Zr3IrRh2Zn3 [#157] by BLYP -> density of states within about 0.4 eV of the Fermi energy 0.721 states/eV per atom
Ta3Nb4N7 [#38], O replacing N (O_N) (site 1 of 7), doped with 14.3% oxygen by optB86b-vdW -> density of states within about 0.4 eV of the Fermi energy 0.216 states/eV per atom
Mo4C3Si [Pmm2] by MS-PBEl -> density of states within about 0.4 eV of the Fermi energy 0.356 states/eV per atom
Ru2B3 [#194], Pd replacing Ru (Pd_Ru), doped with 25% palladium by LDA -> density of states within about 0.4 eV of the Fermi energy 0.294 states/eV per atom
Ba2AuIn3Al4 [#115] by optB88-vdW -> density of states within about 0.4 eV of the Fermi energy 0.368 states/eV per atom
Ca2BiS [#166] by HSE03 -> density of states within about 0.4 eV of the Fermi energy 0.257 states/eV per atom
2H-niobium disulfide [#194], Gd replacing Nb (Gd_Nb), 1 of 8 replaced by AM05+U+SOC -> density of states within about 0.4 eV of the Fermi energy 0.632 states/eV per atom, largest atomic spin magnetic moment 6.853 Bohr magnetons, maximum absolute m_orb over all atomic sites 0.007 Bohr magnetons
MnCo2Sn [Fm-3m], Li substituting for Sn, 1 in 8 by r2SCAN -> density of states within about 0.4 eV of the Fermi energy 0.704 states/eV per atom, spin polarisation near the Fermi level -20.00 %, total magnetization of the cell 42.06 Bohr magnetons, largest atomic spin magnetic moment 3.489 Bohr magnetons